First-principles data

rhombohedral Pd3Ag2 (space group R-3m) was studied in DFT-r2SCAN, where its Pd 4d contribution to N(EF) in states per eV per Pd atom equals 1.00 and its Ag 4d contribution to N(EF) in states per eV per Ag atom equals 0.040.
Within r2SCAN shifted to the HSE06 gap with spin–orbit coupling, tetragonal PbAc2S4 (space group I-42d) is found to have a no(589 nm) of 3.03 and a refractive index along the c axis at 589 nm of 2.95.